Simulation summary

formula & symmetry & system & functional & remark & work function [eV] \\
\hline
Rh5NiIn6 intermetallic & P2/m, no. 10 & (001) surface plane, 6.8 Å film & DFT-r2SCAN & doubtful: the k-mesh, or the interpolation on it, may be too coarse & 4.68 \\
Ta4Mo intermetallic & I4/mmm, no. 139 & (101) surface plane, 9.5 Å film & DFT-PBEsol & - & 3.78 \\
FeCoPt intermetallic & I4mm, no. 107 & (110) surface plane, 9.5 Å film & DFT-HSE06 & - & 4.59 \\
Nb7Ir6 & R-3m & (10-11) surface, 4.5 Å film & DFT-PBEsol & - & 4.32 \\
Ti5Rh4Pt intermetallic & P4/mmm, no. 123 & (110) surface plane, 6.1 Å film & DFT-r2SCAN & - & 4.37 \\
RhSb3S8 & R-3m, no. 166 & isolated sheet, 2 layers & r2SCAN+rVV10 & - & 5.24 \\
WAu & Pm-3m & (110) surface, 4.5 Å film & optB88-vdW & - & 5.02 \\
Zr8Au intermetallic & I4/mmm, no. 139 & (100) surface plane, 9.5 Å film & mBEEF & - & 3.38 \\
CaPt2Ga2 & P4/nmm & (100) surface, 4.1 Å film & vdW-DF3-opt2 & - & 3.95 \\
CoPt2Cu & P4/mmm & (110) surface, 3.8 Å film & DFT-HSE06 & doubtful: the cells may be in different spin or electronic states, so their differences needn't come from the stated change & 5.11 \\
Mg3PdZn & - & (110) film, about 9 Å thick (on the ordered crystal's own axes), with In for the outermost Mg & mBEEF & - & 4.24 \\
AgSn5 & Cmmm & (100) surface, 5.0 Å film & DFT-PBEsol & - & 4.43 \\
Sr4IrPd intermetallic & C2/c, no. 15 & (001) surface plane, 12.8 Å film & DFT-HSE06 & - & 2.50 \\
Y2Zn2Al intermetallic & P4/mbm, no. 127 & (100) surface plane, 10.4 Å film & HSE12 & - & 2.92 \\
Ba5Ga intermetallic & P4/mmm, no. 123 & (110) surface plane, 5.8 Å film & DFT (LDA) & - & 1.07 \\
InSiTe3 & - & P substitutional on Si (P_{Si}) in a sheet, 1 in 6 & DFT-PBEsol & - & 4.37 \\
SmCd2 intermetallic & - & (10-10)-cut slab, about 9 Å thick, with Li for the outermost Cd & DFT-PBEsol & - & 3.27 \\
AgSn4Sb5 & I4/mmm & (001) surface, 15.0 Å film & DFT-r2SCAN & doubtful & 4.37 \\
HfNiGe (hafnium nickel germanide) & P63mc, no. 186 & (10-10) surface plane, 10.6 Å film & TM & - & 4.89 \\
Ni3Cu2 intermetallic & R-3m, no. 166 & (10-11) surface plane, 6.4 Å film & DFT-PBEsol & - & 4.79 \\
VFeSb & P63/mmc & (11-20) surface, 6.5 Å film & DFT-PBEsol & doubtful & 4.32 \\
MnFe3Ni2 & C2/m & (001) surface, 10.4 Å film & DFT-PBEsol & doubtful & 4.64 \\
La6In2Sb (lanthanum indium antimonide) & - & (10-10)-cut slab, about 8 Å thick (on the ordered crystal's own axes), with Ga for the outermost In & DFT-HSE06 & - & 2.95 \\
Y3Zn2Ga intermetallic & P-3m1, no. 164 & (10-10) surface plane, 8.6 Å film & DFT-PBEsol & - & 3.41 \\
ZrMoSi (zirconium molybdenum silicide) & Pnma, no. 62 & (010) surface plane, 7.0 Å film & vdW-DF-C09 & - & 3.55 \\
Zr6PdTe2 (zirconium palladium telluride) & P-62m, no. 189 & (10-10) surface plane, 13.3 Å film & DFT-r2SCAN & - & 3.68 \\
NiAuIn2 intermetallic & P-3m1, no. 164 & (10-10) surface plane, 14.4 Å film & DFT-HSE06 & doubtful & 3.89 \\
CoPdP (cobalt palladium phosphide) & P4/nmm, no. 129 & (100) surface plane, 7.1 Å film & optB88-vdW & - & 4.78 \\
Ta2Nb intermetallic & I4/mmm, no. 139 & (100) surface plane, 8.2 Å film & DFT-r2SCAN & - & 3.62 \\
HfZr2N (hafnium zirconium nitride) & Immm, no. 71 & (010) surface plane, 8.8 Å film & DFT-r2SCAN & - & 3.39 \\
HfTiSi4 (hafnium titanium silicide) & Pmma, no. 51 & (100) surface plane, 9.0 Å film & DFT (LDA) & - & 4.46 \\
Nb4Au intermetallic & C2/m, no. 12 & (001) surface plane, 16.2 Å film & DFT-PBEsol & - & 3.73 \\